Simulation summary

Formula  Symmetry  System  Functional  Remark  Principal ¹¹⁵In hyperfine value (smallest in size) [MHz]  Principal ¹¹⁵In hyperfine value (middle in size) [MHz]  Principal ¹¹⁵In hyperfine value (largest in size) [MHz]
GaInO4Zn  P2/m  Ga-site vacancy neighboring Sn on the Ga site (VGa–SnGa), Ga and Zn ordered in rows, charge -1, spin 1/2, about C1 symmetry, nucleus: In with 6 O at 2.09 to 2.25 Å, 4.81 Å from the atom with the most spin  HSE06  this charge is never the stable one; the isotropic part lacks core polarization  -12.6  -13.9  -14.0
bixbyite In2O3  Ia-3  Al on In's site, charge +1, spin 1/2, on the In site with 6 O at a mean 2.19 Å, about C2 symmetry, nucleus: In with 6 O at 2.17 to 2.25 Å, 4.84 Å from the atom with the most spin, mean of 2 alike  HSE06  the isotropic part lacks core polarization  -7.06  -7.81  -7.90